r2SCAN+rVV10 gives a single Rh adatom on Al(100) (remark: the adatom is metastable, as it's lower once it enters or rearranges the surface; the adatom is partly embedded, or the surface buckles under it) a minimum adatom–Al distance in the ground-state adsorption geometry of 2.32 Å, an elevation above the unadsorbed surface's outermost atom at the energetically lowest site of -0.15 Å and a Hirshfeld spin moment (absolute value) of the adsorbed atom at its global-minimum adsorption site of 0.00 μB.